Simulation summary

| Crystal | Space group | System | Theory | Remark | ΔE relative to the P2/m configuration [meV/atom] |
|---|---|---|---|---|---|
| Y4AuAsSe2 | Cmmm | - | PET-OMAD-S (machine-learned potential) | - | -9.800 |
| SrCaPb$_{2}$Te$_{4}$ | No. 74 | ordered Imma structure with 46% unlike-atom pairs | PET-OMat-S (machine-learned potential) | - | -0.013 |
| La$_{4}$GeP$_{2}$Se | No. 74 | - | SG4 | doubtful: it includes the strain energy of another functional's geometry | -0.252 |
| Ca2AgSbS4 | Imma | Imma order with 46% unlike pairs | WC | doubtful: it includes the strain energy of another functional's geometry | -0.248 |
| ZrSnPt2Se8 | Pm | - | rev-vdW-DF2 | - | -26.31 |
| BaSrCdLaTe$_{4}$ | No. 74 | ordered Imma structure with 50% unlike-atom pairs | HSE06 | doubtful: it includes the strain energy of another functional's geometry | 1.505 |
| CaPbSn$_{2}$Te$_{4}$ | No. 74 | ordered Imma structure with 62% unlike-atom pairs | PBEsol | - | 1.769 |
| Mg2HfTiN4 | P-1 | P-1 order | r²SCAN+rVV10 | doubtful: it includes the strain energy of another functional's geometry | -3.917 |